DFT results

Task: estimate the r²SCAN+rVV10 result for TlSbS2 (Cm).
Answer: electron effective mass for density of states calculations 0.38 m_e, m*_e along the lightest axis 0.17 m_e, m*_e along the heaviest axis 0.23 m_e, CB to CB+1 separation ΔE at the CBM k-point 1.29 eV, valence-band DOS effective mass 0.20 m_e and minimum eigenvalue of the hole effective-mass tensor 0.18 m_e

Task: estimate the r2SCAN meta-GGA result for ThPS (Imma).
Answer: theoretical density 7.56 g cm⁻³, decomposition energy (negative if stable) 27 meV atom⁻¹, energy of cohesion 5.86 eV atom⁻¹ and DOS at E_F 0.35 per eV per atom

Q: What does r²SCAN+D4 give for NbSeCl (P6_3mc)?
A: The net magnetization is 0.00 μB/atom.

Task: estimate the r2SCAN meta-GGA result for Mg2Cd (Pnma).
Answer: net magnetization 0.00 μB/atom

Q: What does r2SCAN meta-GGA give for wadeite-type K2TiSi3O9?
A: The theoretical density is 2.97 g cm⁻³, the decomposition energy (negative if stable) is -19 meV atom⁻¹ and the energy of cohesion is 6.03 eV atom⁻¹.

Q: What does r2SCAN meta-GGA give for BaTaN2 (P4/nmm)?
A: The theoretical density is 8.34 g cm⁻³, the decomposition energy (negative if stable) is 152 meV atom⁻¹, the energy of cohesion is 6.05 eV atom⁻¹ and the DOS at E_F is 0.46 per eV per atom.

Q: What does r²SCAN, of the electrons alone, at long wavelengths give for KGe7As8P3 (Pmc21)?
A: The index of refraction is 2.798 and the birefringence is 1.092.

Task: estimate the r²SCAN+rVV10 result for Tl2HfS3 (P21/m).
Answer: maximum eigenvalue of the hole effective-mass tensor 1.30 m_e, splitting between the top two valence bands at the VBM 0.57 eV, smallest splitting between the lowest and next conduction bands near the conduction band minimum 0.00 eV and minimum VB1–VB2 splitting over states near the VBM 0.45 eV